| formula | case | functional | remark | shortest intracluster Mg–Mg distance [Å] | nearest-neighbour distance to surface O [Å] | net Bader charge of the cluster [e] | cluster net spin magnetic moment from Hirshfeld analysis [μB] | adhesion energy of the cluster to the support, without cluster relaxation energy (positive = attractive) [eV] |
|---|---|---|---|---|---|---|---|---|
| 5-atom Mg cluster on the bare RuO<sub>2</sub>(110) surface | most stable isomer lying flat on the surface | DFT (PBEsol) | the slab's magnetism may be an artefact | 2.83 | 1.97 | 6.87 | 0.0 | 13.65 |